First-principles data

Compound; Space group; Case; Method; Density of states within about 0.4 eV of the Fermi level [states/eV per atom]; Energy relative to the P2/m order [meV/atom]
Nb2V2Pt; Pm; Pm order with 52% unlike pairs; PBEsol; 1.097; -13.54